Calculated properties

| compound | symmetry | case | method | remark | result | experiment |
|---|---|---|---|---|---|---|
| a-Ga-Zn-O (cation ratio Ga:Zn = 1:1) | - | O atom (bonded to 2 Ga and 1 Zn at 1.83 to 1.98 Å) (the lower in coupling of 2 such), undefected host, quenched structure no. 1 | LAK on r2SCAN geometries | such values missed their lab check; a learned potential made the glass | nuclear quadrupole coupling constant C_Q of ¹⁷O 4.27 MHz | - |
| SiF2(a) → SiF(a) + F(a) on the Ir(211) facet | - | - | rev-vdW-DF2 | - | breaking F-Si bond distance at the TS 2.29 Å; rigid-slab imaginary frequency at the first-order saddle point, given as a positive number 163 cm^-1; Bader charge on the adsorbate in the transition state (net) 0.35 e; ZPE correction to Ea,fwd -0.03 eV | - |
| bond scission of adsorbed CH2CH that gives CH2* and CH* on Si-terminated MoSi2(112) with the tetragonal crystal structure | - | - | harmonic transition-state theory on RPBE//rev-vdW-DF2 | the surface itself rearranges | log10 of the forward rate constant in s⁻¹ at 200 °C 1.7; log10 of the forward rate constant in s⁻¹ at 300 °C 3.4; log10 of the forward rate constant in s⁻¹ at 400 °C 4.6; log10 of the reverse rate coefficient in s⁻¹ per surface site at 300 °C, for unit coverages of the reacting species 4.0 | - |
| pristine W(110) against a methylated amorphous SiO2 model of SiOCH bearing 2.8 Si-CH3 and 1.4 OH groups per nm² | - | initial uptake of tetrakis(dimethylamido)hafnium after the inhibitor (dimethylamino)trimethylsilane (100 Pa; a layer with a one-molecule gap in each cell wherever it stays, which leaves SiOCH with none), at 10 Pa precursor | transition-state theory on r2SCAN+rVV10 (no better than guessing on published processes) | this method missed its lab check on sticking probabilities; first steps on ideal surfaces, not a film's selectivity; one patch of a glass that a learned potential made; the slab may have a lower form; this approach missed its lab check on selectivity; uptake on SiOCH may be too high; uptake on W(110) may be too high | log10 of the uptake selectivity for W(110) over SiOCH (ratio of rates) at 150 °C 0.0; log10 of the uptake selectivity for W(110) over SiOCH (ratio of rates) at 250 °C 0.0; log10 of the uptake selectivity for W(110) over SiOCH (ratio of rates) at 350 °C 0.0 | - |
| polar orthorhombic (Pca21) ZrO2 | - | (001) film at +1% biaxial strain, uniform polarization reversal with the polar and spacer layers swapping roles | r2SCAN+rVV10 | - | transition-state volume per cation 34.49 Å^3; calculated energy gap (at the transition state) 4.7 eV | - |
| porous OSG low-k dielectric (SiCOH) with Si:CH3 = 3:2 (represented by Si27C18O45H54) | - | one CH4 molecule, TS at the bottleneck of a single cell, center 2.79 Å from the nearest atom of the guest-free glass, closest contact d(H···H) = 2.40 Å | r2SCAN+rVV10 | the glass is a bond-switching model; what the saddle joins is unconfirmed; one of the path's saddles is unconfirmed, so the barrier may be too low; a lower path may be missing; the top is approximate, as no saddle converged | harmonic wavenumber ν̃ of the 7th highest guest mode in a rigid glass matrix 1320 cm^-1; harmonic wavenumber ν̃ of the 8th highest guest mode in a rigid glass matrix 1310 cm^-1; harmonic wavenumber ν̃ of the 9th highest guest mode in a rigid glass matrix 1300 cm^-1; harmonic wavenumber ν̃ of the 10th highest guest mode in a rigid glass matrix 250 cm^-1; harmonic wavenumber ν̃ of the 11th highest guest mode in a rigid glass matrix 180 cm^-1; harmonic wavenumber ν̃ of the 12th highest guest mode in a rigid glass matrix 160 cm^-1 | - |
| the gas-phase reaction WO2Br2 + H2 → WO2HBr + HBr | - | - | ωB97M(2)//PBE0-D3(BJ) | not checked against measurements | molar enthalpy of reaction, Δ_rH_m, at 298 K 125.8 kJ mol⁻¹ | - |
| A-La2O3 | - | oxygen interstitial, charge-state-specific ground-state geometry | r²SCAN | not checked against measurements | lowest principal value of the elastic dipole tensor for q = -2, EF = E_VBM (positive = expansive) 3.2 eV; intermediate principal value of the force dipole tensor (elastic dipole, positive for dilation of the crystal) in the -2 charge state, EF at the valence band top 12.5 eV; maximum eigenvalue of the elastic dipole tensor Pij for q = -2 and EF = E_VBM (positive = expansive) 12.5 eV | - |
| Ga substituting for one Si atom at a depth of 4.5 Å in Si-terminated CoSi2(111) | - | - | r2SCAN+rVV10 on rescaled rev-vdW-DF2 geometries | the same calculation in rev-vdW-DF2 missed its lab check on pure metals; the thin clean slab is slightly more stable with its upper planes slid | energy change on replacing one silicon atom with gallium drawn from gaseous GaH3 less 3/2 H2, the removed atom going to solid silicon -0.82 eV; seg. energy (ref. like site at depth 6.1 Å, negative favors this site) 0.00 eV | - |
| a Ga vacancy near the interface of Al2O3 on GaN(0001) | - | 6.1 Å into the GaN from interface 1, the Ga face, (0001), of GaN against Al2O3, at a site bonded to 4 N, Fermi level at the VBM of GaN, against α-Ga | HISS | one site in one model; a hybrid's energy for a metal is a doubtful reference; not checked against measurements | formation energy of the defect with charge q = 0 8.07 eV; formation energy of the defect with charge q = -1 9.86 eV; formation energy of the defect with charge q = -2 12.13 eV | - |
| a free-standing (111) film of 2 cation layers cut from polar orthorhombic (Pca21) Hf0.5Zr0.5O2 | - | polar axis c, Hf and Zr in alternate planes, 1×2 cell, with 1 × (O²⁻ added on the positive face and O²⁻ taken off on the negative face) per 91 Å² cell | r2SCAN+rVV10 | not checked against measurements; it may have no barrier to the lower form; only metastable | average nearest-neighbour bond length in cation plane 1 starting from the polarisation's positive face 2.123 Å; average nearest-neighbour bond length in cation plane 2 starting from the polarisation's positive face 2.080 Å | - |
| the reaction MoO(C2H5)F3* → MoOF3* + C2H5* on Mo(110) | - | - | RPBE//rev-vdW-DF2 | this method puts whole depositions too far uphill | reaction energy at infinite separation of the adsorbed species -0.77 eV | - |
| a-Ga-Zn-O (cation ratio Ga:Zn = 5:1) | - | Zn atom (bonded to 4 O; 2.92 Å from the defect) at an O vacancy holding two H (charge +2; as one H on metal and a hydroxyl; the missing O was bonded to 2 Ga and 2 Zn; nearest metals Ga at 1.8 Å, Zn at 2.2 Å, Ga at 2.3 Å, Zn at 2.5 Å and Ga at 3.2 Å) | LAK on r2SCAN geometries | such values missed their lab check; a learned potential made the glass | C_Q(⁶⁷Zn) 14.5 MHz | - |
| an adlayer of NH on Si-terminated C54-TiSi2(111) | - | 1.36 nm² cell | optB88-vdW//rev-vdW-DF2 | not checked against measurements; the surface itself rearranges | average formation energy per adsorbed species at 2.2 per square nanometre, relative to NH3 and H2 in the gas phase -0.60 eV; average formation energy per adsorbed species at 4.4 per square nanometre, relative to NH3 and H2 in the gas phase -0.56 eV; average formation energy per adsorbed species at 11.0 per square nanometre, relative to NH3 and H2 in the gas phase -0.58 eV; average formation energy per adsorbed species at 13.2 per square nanometre, relative to NH3 and H2 in the gas phase -0.60 eV; average formation energy per adsorbed species at 15.4 per square nanometre, relative to NH3 and H2 in the gas phase -0.56 eV; average formation energy per adsorbed species at 16.1 per square nanometre, relative to NH3 and H2 in the gas phase -0.56 eV | - |
| Ni2Si | Pnma | (001) surface, outer planes as cut: Si/Ni/Ni/Si at depths of 0.0/0.6/1.3/1.9 Å, axes: 5.0 × 3.7 × 7.0 Å | optB88-vdW//rev-vdW-DF2 | not checked against measurements | workfunction 5.1 eV | Ni2Si (Pnma): work function = 4.79 eV (polycrystal) |
| conversion of SiCl* + H* to HCl* + Si* over IrSi(011) with Si termination (b the shortest axis, c the longest) | - | - | harmonic transition-state theory on optB88-vdW//rev-vdW-DF2 | the same calculation in rev-vdW-DF2 missed its lab check on barriers | lg(kf/s⁻¹) at 200 °C, site-normalised, unit coverages -1.9; lg(kf/s⁻¹) at 300 °C, site-normalised, unit coverages 0.8; lg(kf/s⁻¹) at 400 °C, site-normalised, unit coverages 2.6; log10 of the reverse rate coefficient in s⁻¹ per surface site at 300 °C, for unit coverages of the reacting species 9.5 | - |